Calculated properties

HSE06 predicts that Cu₂BeGeTe₄ in I4̄2m, #121 has a calculated energy gap of 0.13 eV.
HSE06 gives Mg2CdS3 in Cmc21 a calculated energy gap of 3.69 eV.